Within HISS, H added to a regular Si-Si bond near the interface of SiO₂ on unstrained Si₀.₂₅Ge₀.₇₅(001) (d_int = 0.7 Å (in Si₀.₂₅Ge₀.₇₅, from interface #2)) (remark: one site in one model; a metastable level in HSE06; the passivant doesn't stay bonded at the defect; the defect moves or rebonds away from this site; its rebonding leaves an atom further out short of a bond; the same calculation in HSE06 missed its lab check) is found to have a transition level above valence band of Si0.25Ge0.75 (0/-1) of 0.61 eV.